Computed values

According to ωB97M-V/C-PCM//B3LYP-D4, the aqueous cleavage of the In-Sb bond of In(OH)2(H2O)-SbH2 (a cluster model of InSb) by HBr (3 further explicit waters, etchant at 1 mol/L, its parts already together, a path on which the metal first binds the new group) (remark: this method missed its lab check; the metal has fewer neighbors than in many solids, so may react far more easily than its film; the metal may hold too few waters; ωB97M-V's barriers on metals are below measured ones) has a Gibbs energy of activation at 25 °C taken as the largest increase from the reactants or any preceding minimum of 152.9 kJ mol⁻¹ and a lg(k/s⁻¹) per bond from Eyring theory at 25 °C and c(preassociated etchant) = 1 mol/L of -14.0.
According to PBE0-D3(BJ)/SMD//B3LYP-D4, the HF-mediated oxidation of the Si-Si linkage of cluster SiH(OH)2-SiH3 (silicon model) by peracetic acid in H2O (multi-step oxidation pathway, 3 extra explicit waters, 1 mol L⁻¹ pre-associated etchant) (remark: this method missed its lab check) has a Gibbs energy of activation at 25 °C taken as the largest increase from the reactants or any preceding minimum of 59.3 kJ mol⁻¹ and a lg(k/s⁻¹) per bond from Eyring theory at 25 °C and c(preassociated etchant) = 1 mol/L of 2.4.
According to ωB97M-V/SMD//B3LYP-D4, aqueous Si-N bond scission in Si(NHSiH3)(NH2)2-NH2 (a cluster representing silicon nitride) by H3PO4 in the presence of H3O⁺ (3 extra explicit H2O, [preassociated etchant] = 1 M, associative mechanism) (remark: this method missed its lab check; ωB97M-V's Si-N barriers are far below those from measured etch rates) has an activation free energy at 25 °C (largest rise from the reactants or any earlier minimum, on or off the pathway) of 33.4 kJ mol⁻¹ and a lg(k/s⁻¹) per bond from Eyring theory at 25 °C and c(preassociated etchant) = 1 mol/L of 6.9.
At the ωB97M-V/SMD//B3LYP-D4 level, the aqueous cleavage of the Si-O bond of Si(OH)2F-OH by F⁻ with NH4⁺ (associative route in 1 M pre-associated etchant with 3 extra explicit solvent waters, an alternative to the lowest-lying route located) (remark: this method missed its lab check) shows a Gibbs energy of activation at 25 °C taken as the largest increase from the reactants or any preceding minimum of 50.3 kJ mol⁻¹.
According to PBE0-D3(BJ)/SMD//B3LYP-D4, the aqueous cleavage of the Si-N bond of Si(NH2)2(OH)-NH2 (a cluster model of silicon nitride) by HF with H3PO4 (3 further explicit waters, etchant at 1 mol/L, its parts already together, an alternative to the lowest path found, associative path) (remark: this method missed its lab check; ωB97M-V's Si-N barriers are far below those from measured etch rates) has a Gibbs energy of activation at 25 °C taken as the largest increase from the reactants or any preceding minimum of 43.0 kJ mol⁻¹.
According to LC-ωPBE-D3(BJ)/SMD//B3LYP-D4, the H3O⁺ acid hydrolysis of the Si-H bond in Si(SiH3)F2-H in aqueous solution (Si cluster model) (3 additional explicit water molecules, 1 M etchant, associative mechanism) (remark: this method missed its lab check; probably too high, as the hydronium must stay beside the bond) has a Gibbs energy of activation at 25 °C taken as the largest increase from the reactants or any preceding minimum of 101.5 kJ mol⁻¹ and a base-10 logarithm of the per-bond Eyring rate in s⁻¹ at 25 °C and an etchant concentration of 1 mol L⁻¹ of -5.0.
According to ωB97M-V/SMD//B3LYP-D4, the Hf-O bond of Hf(OH)3-OTi(OH)3 (model cluster of doped or mixed HfO2) cleaved in water by HCl (with 3 extra explicit solvent waters and 1 molar etchant (already assembled), an alternative to the lowest-lying pathway found, new ligand first attaches to the metal center) (remark: this method missed its lab check; the metal has fewer neighbors than in many solids, so may react far more easily than its film; the metal may hold too few waters; ωB97M-V's barriers on metals are below measured ones; forms with a further bridge, which can be much lower, were left out) has a Gibbs energy of activation at 25 °C taken as the largest increase from the reactants or any preceding minimum of 65.4 kJ mol⁻¹.
At the r2SCAN-D4/SMD//B3LYP-D4 level, the aqueous cleavage of the Si-Si bond of SiH3-SiH3 (a cluster model of silicon) by water (neat H₂O, 2 added explicit H₂O, direct route other than the lowest-lying one located, no intermediate adduct) (remark: this method missed its lab check) shows a Gibbs energy of activation at 25 °C taken as the largest increase from the reactants or any preceding minimum of 152.0 kJ mol⁻¹.